Simulation summary

near-interfacial O vacancy in the Al2O3/InAs(001) heterostructure (In-terminated substrate), 0.4 Å into the amorphous Al2O3 from interface 1, the upper cation-terminated (001) face of InAs against Al2O3 by DFT-HSE06 (remark: one site in one model; one charge is only metastable; includes a wider rearrangement of the stack; a lower structure may be missing; this method missed its lab check) → Fermi level position above the InAs VBM where the stable charge state changes between +2 and +1 0.74 eV, Fermi level position above the InAs VBM where the stable charge state changes between +2 and 0 0.67 eV